crystal	space group	case	functional	DOS within ~0.2 eV of EF [states/eV per atom]	mean magnitude of the group velocity on the Fermi surface [10⁵ m/s]
Pt	Fm-3m	-3.6% uniaxial strain along [001], other dimensions held	MN15-L	1.628	4.461